Simulation summary

compound	symmetry	case	functional	remark	result
V3NiP4O16	Pm	-	PBE+U	-	lattice parameter along the a axis 4.881 Å; b-axis lattice constant 5.840 Å; lattice parameter c 9.980 Å; lattice angle β of the conventional cell 90.50 °
NaPbV2F9	C2/c	-	PBE+U	-	largest atomic spin magnetic moment 1.900 μB
tantalum pentoxide	Pmmn	-0.5% biaxial strain in the (010) plane	GGA-PBEsol	-	m_h* (harmonic average over directions) 2.094 m_e
Ti2PtS2Se4	P3m1	on the lattice of Sn2PtS2Se4	r²SCAN+rVV10	doubtful	density of states N(E) averaged over approximately E_F ± 0.2 eV 0.199 states/eV per atom